Computed values

formula & symmetry & theory & specific surface energy [J/m^2] \\
\hline
spinel CdAl2O4(110) slab & Fd-3m, No. 227 & r²SCAN & 1.62 \\